Calculated properties

At the rev-vdW-DF2 level, the band of the bend of OH bonded to Hf and Si (mixed with the Si-O stretch of O bonded to Hf and Si; one mode per cell) at the reacting site after the step O-HfCl2(OH)* + H2O → O-HfCl(OH)2* + HCl (earlier: HfCl4 binds at O-H and loses Cl as HCl, then H2O replaces the grafted group's Cl with OH, releasing HCl) on α-cristobalite SiO2(101) with a single-silanol density of 4.9 nm⁻² (1.6 nm² cell) (remark: such values missed their lab check in r2SCAN+rVV10; the product may have lower forms) shows a harmonic frequency ω of 1017 cm-1.